DFT results

With MACE-MPA-0+D3(BJ) (machine-learned potential), we obtain for Al2 Ga1 In7 P8 Sb2 in Pm a volume of 25.5 Å^3/atom.